{"formula": "wurtzite GaN", "sg": "P63mc", "case": "B on Ga's site next to Fe on Ga's site, charge 0, C1 symmetry, local vibrational mode: the 6th highest of 7, in a phonon gap", "xc": "DFT (r2SCAN)", "remark": "its lab check passed, but had no case like this", "mode frequency (harmonic) [cm^-1]": 454, "harmonic wavenumber ν̃ after ¹¹B → ¹⁰B isotope substitution of the defect boron atom [cm^-1]": 458}
{"formula": "bare β-Ga2O3(010)", "case": "surface Ga atom (bonded to 3 O, and to N of the adsorbate; level with the adsorbate-free surface's top heavy atom) beside intact adsorbed SiMe3(NMe2), coverage 0.73 per nm²", "xc": "r2SCAN ΔSCF on r2SCAN+rVV10 geometries", "remark": "its lab check passed, but had no case like this; the surface is metastable, as it has a lower form; its calibration, in a metal, may not carry over", "Ga 2p3/2 core-level binding energy (CLBE, from the surface's pre-adsorption vacuum level, aligned to one measured peak) [eV]": 1122.94}
{"formula": "Ti at the Σ5 (210)[001] symmetric tilt grain boundary in fcc Al", "case": "substituting for Al, 2.8 solute atoms per nm²", "xc": "LAK + Landauer transport", "remark": "the same calculation in r2SCAN missed its lab check on pure metals' clean boundaries; may not be converged", "ΔRA relative to the clean boundary [fΩ m²]": 0.273, "resistance-area product [fΩ m²]": 0.722, "mean electron reflection probability [%]": 50.0, "area-normalised Landauer conductance, G/A [×10¹⁵ S/m²]": 0.6920}
{"formula": "gaseous HfCpBr2", "case": "name: dibromo(cyclopentadienyl)hafnium", "xc": "G0W0@ωB97X-D3(BJ)//ωB97X-D3(BJ)", "remark": "not checked against measurements", "ionization energy of occupied level 13, counted from the highest, degenerate levels grouped [eV]": 18.7, "ionization energy of occupied level 14, counted from the highest, degenerate levels grouped [eV]": 23.1, "ionization energy of occupied level 15, counted from the highest, degenerate levels grouped [eV]": 23.3, "ionization energy of occupied level 16, counted from the highest, degenerate levels grouped [eV]": 27.8}